DFT results

DFT-HSE06 gives C on Si's site next to N on Si's site in diamond cubic Si in Fd-3m (charge 0, spin 1/2, about C3v symmetry, nucleus: Si with 4 Si at 2.35 to 2.40 Å, 3.74 Å from the atom with the most spin, mean of 6 alike) (remark: sensitive to the k-mesh; the isotropic part lacks core polarization) a ²⁹Si A-tensor principal component of least magnitude of -6.96 MHz, a ²⁹Si hyperfine parameter A2 (principal values ordered by magnitude) of -7.51 MHz and a largest-magnitude principal value of the ²⁹Si hyperfine tensor of -12.2 MHz.
DFT-HSE06 predicts that an O atom occupying a C lattice site complexed with an O atom occupying a C lattice site in 4H-silicon carbide in P6₃mc (4H polytype, charge +1, spin 1/2, on the hexagonal site of C and the hexagonal site of C, about C1 symmetry, nucleus: Si with 3 C at 1.86 to 1.93 Å and 1 Si at 2.36 Å, 3.25 Å from the atom with the most spin) (remark: this charge is never the stable one; the isotropic part lacks core polarization) has a ²⁹Si A-tensor principal component of least magnitude of 27.9 MHz, a ²⁹Si hyperfine parameter A2 (principal values ordered by magnitude) of 31.8 MHz and a largest-magnitude principal value of the ²⁹Si hyperfine tensor of 38.7 MHz.
DFT-HSE06 predicts that a Si monovacancy in β-silicon nitride (charge -3, spin 1/2, about Cs symmetry, nucleus: Si with 4 N at 1.66 to 1.74 Å, 1.66 Å from the atom with the most spin) (remark: the isotropic part lacks core polarization) has a ²⁹Si A-tensor principal component of least magnitude of 23.2 MHz, a ²⁹Si hyperfine parameter A2 (principal values ordered by magnitude) of 28.7 MHz and a largest-magnitude principal value of the ²⁹Si hyperfine tensor of 28.8 MHz.
DFT-HSE06 gives the H interstitial complexed with O on the N site in sinoite (disilicon dinitride oxide) (charge -1, spin 1/2, about C1 symmetry, nucleus: Si with 1 O at 1.76 Å, 3 N at 1.77 to 1.82 Å and 1 Si at 2.48 Å, with the most spin) (remark: this charge is never the stable one; the isotropic part lacks core polarization) a ²⁹Si A-tensor principal component of least magnitude of -431 MHz, a ²⁹Si hyperfine parameter A2 (principal values ordered by magnitude) of -438 MHz and a largest-magnitude principal value of the ²⁹Si hyperfine tensor of -520 MHz.
DFT-HSE06 gives a Sn atom occupying a Si lattice site complexed with a B atom occupying a Si lattice site in α-quartz silicon dioxide (charge 0, spin 1/2, about C1 symmetry, nucleus: Si with 4 O at 1.61 to 1.63 Å, 3.86 Å from the atom with the most spin) (remark: the isotropic part lacks core polarization) a ²⁹Si A-tensor principal component of least magnitude of 0.80 MHz, a ²⁹Si hyperfine parameter A2 (principal values ordered by magnitude) of 1.31 MHz and a largest-magnitude principal value of the ²⁹Si hyperfine tensor of 1.33 MHz.